| Crystal | Functional | Remark | Segregation energy relative to the most stable site in bulk Mo (negative = favourable) [eV] |
|---|---|---|---|
| H diffusion along the Σ = 5 symmetrical [001] tilt boundary on the (210) plane in body-centred cubic Mo | PBEsol | the same calculation in r2SCAN missed its lab check | -0.93 |